Simulation summary

The V_Sr (q = 0) defect in Ti3Sr2BaO9 (P4/mmm) (30-atom cell, from the pure elements) was studied in r2SCAN (remark: doubtful: the cell's symmetry or starting geometry may have kept it from a lower structure), where its E_form equals 9.8 eV. Within HSE06, the Ga_i (q = 0) defect in Al4GaP4As (Cm) (30-atom cell, from the pure elements) (remark: doubtful: it includes the strain energy of another functional's geometry) is found to have an E_form of 4.0 eV. Within HSE06, a neutral F vacancy in LiRuF6 (P312) (24-atom cell, from the pure elements) (remark: doubtful: it includes the strain energy of another functional's geometry) is found to have an E_form of 3.0 eV. The Nb_Hf (q = 0) defect in NbHfAlO6 (P42nm) (36-atom cell, from the pure elements) was studied in PBEsol (remark: doubtful: two programs disagree under PBEsol), where its E_form equals 2.6 eV. A neutral Ni vacancy (next to 8 Ni and 4 Sb) in Ni6InSb (P4/mmm) (32-atom cell, from the pure elements) was studied in HSE06 (remark: doubtful: it includes the strain energy of another functional's geometry), where its E_form equals 0.8 eV. The Au_Ca (q = 0) defect (next to 2 Au and 14 Zn) in Zn9Au2Ca3 (C2/m) (28-atom cell, from the pure elements) was studied in HSE06 (remark: doubtful: it includes the strain energy of another functional's geometry), where its E_form equals 1.4 eV. Within r2SCAN, the Mo_Nb (q = 0) defect in Mo5Nb2Ta (I4/mmm) (32-atom cell, from the pure elements) is found to have an E_form of 0.1 eV. A neutral Pb vacancy (site 1 of 6) in Pb2SSe (Pm) (24-atom cell, from the pure elements) was studied in vdW-DF-cx (remark: doubtful: it includes the strain energy of another functional's geometry), where its E_form equals 2.3 eV. Within HSE06, a neutral Cu vacancy (next to 8 Pd and 4 Sn) in Pd2CuSn (Pmmm) (32-atom cell, from the pure elements) (remark: doubtful: it includes the strain energy of another functional's geometry) is found to have an E_form of 0.4 eV. The V_Ni (q = 0) defect in NiNa2O2 (Cmc21) (30-atom cell, from the pure elements) was studied in BLYP (remark: doubtful: it includes the strain energy of another functional's geometry), where its E_form equals 2.1 eV. Within HSE06, the V_Sb (q = 0) defect (site 2 of 2) in Al6PAs3Sb2 (Pm) (24-atom cell, from the pure elements) (remark: doubtful: it includes the strain energy of another functional's geometry) is found to have an E_form of 3.6 eV. A neutral Al-on-Se antisite (site 3 of 8) in InGa2AlSe4 (P3m1) (48-atom cell, from the pure elements) was studied in PET-OMat-S+D3(BJ) (machine-learned potential), where its E_form equals 3.3 eV. The V_O (q = 0) defect in IrBa2O4 (P4/mmm) (28-atom cell, from the pure elements) was studied in r2SCAN (remark: not the ground state; doubtful), where its E_form equals 3.8 eV. Within r2SCAN+SOC, the V_Te (q = 0) defect in a sheet of Sn2S3Te (36-atom cell, from the pure elements) (remark: doubtful: it includes the strain energy of another functional's geometry) is found to have an E_form of 1.5 eV. Within PBEsol+D3(BJ), the Al_Ga (q = 0) defect in Al3GaP2As2 (P-4m2) (32-atom cell, from the pure elements) (remark: doubtful: it includes the strain energy of another functional's geometry) is found to have an E_form of -0.3 eV. Within PBEsol, the V_As (q = 0) defect (site 1 of 2) in In3As2Sb (P63mc) (36-atom cell, from the pure elements) is found to have an E_form of 1.9 eV.